Simulation summary

Crystal, Case, Theory, Remark, Piezoelectric constant e33 [C/m²], Piezoelectric constant e31 [C/m²], Piezoelectric constant e32 [C/m²], Piezoelectric constant e15 [C/m²], Piezoelectric constant e24 [C/m²]
"Al/H co-substituted polar orthorhombic ZrO2, Al at 6.25% of the cation sublattice and H at 3.12% of the anion sublattice", "stress-free, one quasi-random Zr30Al2O62H2 cell, single domain, axis 1 the long one and 3 along the polarization as counted from fluorite", r²SCAN+rVV10, not checked against measurements, -1.99, -1.72, -1.92, -0.25, 0.76